First-principles data

Q: What does DFT (PBEsol) give for a neutral Mn-on-Ga antisite in MnFeGa (space group I4mm) (27-atom cell, from the pure elements) (remark: doubtful: the cells may be in different spin or electronic states, so their differences needn't come from the stated change)?
A: The defect formation energy is 0.32 eV.

Task: estimate the r2SCAN+SOC result for a neutral Al vacancy (next to 4 N) in Ga3Al3N5P (space group Cm) (36-atom cell, from the pure elements) (remark: doubtful: it includes the strain energy of another functional's geometry).
Answer: defect formation energy 7.55 eV

Q: What does hybrid DFT (HSE06) give for a neutral Zn vacancy in SrZn (space group Pnma) (32-atom cell, Sr-rich) (remark: doubtful: it includes the strain energy of another functional's geometry)?
A: The defect formation energy is 0.33 eV.

Q: What does DFT (r2SCAN) give for a neutral Cu vacancy in ZrCuGa (space group F-43m) (48-atom cell, from the pure elements)?
A: The defect formation energy is 1.37 eV.

Q: What does DFT (r2SCAN) give for a neutral Li interstitial in cubic CdO2 (space group Pa-3) (24-atom cell, Cd-rich)?
A: The defect formation energy is -1.00 eV.

Task: estimate the SOGGA11 result for neutral interstitial Zr (Zr_i) in trigonal HfZrTiTe6 (space group P3m1) (vs. pure elements, 36 atoms/cell) (remark: doubtful: it includes the strain energy of another functional's geometry).
Answer: defect formation energy -2.02 eV

Task: estimate the DFT (PBEsol) result for a neutral In interstitial in In3Se2S2 (space group R3m) (28-atom cell, from the pure elements).
Answer: defect formation energy -0.54 eV

Task: estimate the MACE-MPA-0 (machine-learned potential) result for a neutral Cs-on-Rb antisite defect (Cs_Rb) (site 2 of 2) in rhombohedral CsRb2YI6 (space group R3) (vs. pure elements, 30 atoms/cell).
Answer: defect formation energy -0.17 eV

Task: estimate the MACE-MPA-0 (machine-learned potential) result for a neutral B-on-As antisite defect (B_As) in hexagonal Ta3B2As (space group P6_3/mmc) (vs. pure elements, 36 atoms/cell).
Answer: defect formation energy 1.09 eV

Q: What does hybrid DFT (HSE06) give for the neutral Rb vacancy (V_Rb) in monoclinic RbKSe5 (space group Cm) (vs. pure elements, 28 atoms/cell) (remark: doubtful: it includes the strain energy of another functional's geometry)?
A: The defect formation energy is 2.99 eV.

Task: estimate the DFT (PBEsol) result for the neutral Si vacancy (V_Si) in tetragonal Ni5Ga2Si (space group I4/mmm) (vs. pure elements, 32 atoms/cell).
Answer: defect formation energy 3.52 eV

Q: What does optB88-vdW give for a neutral Se vacancy in CdZn2SeTe2 (space group C222) (24-atom cell, from the pure elements) (remark: doubtful: it includes the strain energy of another functional's geometry)?
A: The defect formation energy is 3.08 eV.

Q: What does WC give for the neutral Si vacancy (V_Si) (site 1 of 3) in monoclinic Mg3GeSi4N8 (space group C2) (vs. pure elements, 32 atoms/cell) (remark: doubtful: it includes the strain energy of another functional's geometry)?
A: The defect formation energy is 5.22 eV.

Task: estimate the hybrid DFT (HSE06) result for a neutral Ni-on-Nb antisite defect (Ni_Nb) in orthorhombic Nb2NiSi2 (space group Immm) (vs. pure elements, 35 atoms/cell) (remark: doubtful: it includes the strain energy of another functional's geometry).
Answer: defect formation energy 2.62 eV

Task: estimate the DFT (r2SCAN) result for a neutral Mg-on-As antisite in MgRh6SiAs3 (space group P-6m2) (33-atom cell, from the pure elements).
Answer: defect formation energy 1.04 eV

Q: What does PET-OMat-S (machine-learned potential) give for the neutral In vacancy (V_In) (14-fold site) in monoclinic Rh2In5 (space group C2/m) (Rh-rich limit, 28-atom supercell)?
A: The defect formation energy is 0.81 eV.

Q: What does HSE06+D3(BJ) give for the neutral Zr vacancy (V_Zr) (next to 6 Se) in trigonal Zr3Se2Te4 (space group P-3m1) (vs. pure elements, 36 atoms/cell) (remark: doubtful: it includes the strain energy of another functional's geometry)?
A: The defect formation energy is 8.59 eV.

Task: estimate the PET-MAD-S 1.6 (machine-learned potential) result for the neutral Pd vacancy (V_Pd) (6-fold site) in hexagonal LaPd4B (space group P6/mmm) (vs. pure elements, 36 atoms/cell).
Answer: defect formation energy 1.49 eV

Q: What does DFT (PBEsol) give for neutral interstitial N (N_i) in cubic NbWMn4 (space group F-43m) (vs. pure elements, 24 atoms/cell)?
A: The defect formation energy is -0.09 eV.

Task: estimate the PET-OMat-S (machine-learned potential) result for a neutral In-on-Co antisite defect (In_Co) in monoclinic InCoTiS3 (space group P2_1/m) (vs. pure elements, 36 atoms/cell).
Answer: defect formation energy 1.54 eV

Task: estimate the DFT (r2SCAN) result for a neutral Te vacancy (next to 3 Ba and 3 La) in Ba4La3YTe8 (space group R-3m) (32-atom cell, from the pure elements).
Answer: defect formation energy 4.62 eV

Q: What does DFT (PBEsol) give for the neutral F vacancy (V_F) in rhombohedral BaCoF6 (space group R-3m) (vs. pure elements, 32 atoms/cell) (remark: doubtful)?
A: The defect formation energy is 2.35 eV.

Q: What does MACE-MPA-0 (machine-learned potential) give for a neutral Sn vacancy in PtPdSn4 (space group P4/mmm) (24-atom cell, from the pure elements)?
A: The defect formation energy is 0.92 eV.

Task: estimate the optPBE-vdW result for a neutral Ca-on-Zn antisite defect (Ca_Zn) in tetragonal CaLaZn (space group I4mm) (vs. pure elements, 27 atoms/cell) (remark: doubtful: it includes the strain energy of another functional's geometry).
Answer: defect formation energy 1.56 eV